{"compound": "the first transition state in the aqueous cleavage of the In-N bond of InF2(H2O)-NHIn(OH)2(H2O) (a cluster model of InN) by HF", "system": "3 further explicit waters, etchant at 1 mol/L, a path on which the metal first binds the new group; at this point: In-F forms", "method": "ωB97M-V/SMD//B3LYP-D4", "In-N Wiberg bond order (bond to the leaving group)": 0.46, "intrinsic atomic orbital charge on the central In [e]": 1.60, "intrinsic atomic orbital charge on the leaving N [e]": -1.00, "In-F Wiberg bond order (forming bond)": 0.16}
{"compound": "diffusion of N on interstitial sites along the (011) twin boundary in TiSi2 of C54 type", "system": "lattice parameters labelled so that a < b < c", "method": "RPBE", "remark": "not checked against measurements", "segregation energy from the same defect in bulk TiSi2 (negative if bound) [eV]": -0.27}
{"compound": "reaction Ni(EtCp)2* → Ni(EtCp)* + (EtCp)* on Ni/Si-terminated NiSi(111) precovered with 3.9 I per nm²", "system": "cell cross-section 1.54 nm^2", "method": "harmonic transition-state theory on rev-vdW-DF2", "remark": "this method missed its lab check on clean surfaces' barriers; the barrier may be too high, as the path starts above the reactants' lowest state; may be too fast, as any rise to the separated fragments isn't counted", "log10 of the forward rate constant in s⁻¹ (200 °C)": -2.5, "log10 of the forward rate constant in s⁻¹ (300 °C)": 0.1, "log10 of the forward rate constant in s⁻¹ (400 °C)": 2.0}
{"compound": "4H-silicon carbide", "system": "complex formed by a substitutional Cl impurity at the C site and a substitutional Ti impurity at the Si site (Cl_C–Ti_Si), lowest-energy configuration for each charge state", "method": "HSE06", "remark": "not checked against measurements", "transition level above the valence band top at a hydrostatic volume change of -1.5% (+3/+2) [eV]": 1.660, "transition level above the valence band top at a hydrostatic volume change of +1.5% (+3/+2) [eV]": 1.619, "transition level above the valence band top at -2% biaxial strain in the (001) plane (+3/+2) [eV]": 1.597, "transition level above the valence band top at +2% biaxial strain in the (001) plane (+3/+2) [eV]": 1.495, "transition level above the valence band top at -1% strain under uniaxial stress along [100] in the most favourable orientation (+3/+2) [eV]": 1.568, "transition level above the valence band top at +1% strain under uniaxial stress along [100] in the most favourable orientation (+3/+2) [eV]": 1.583}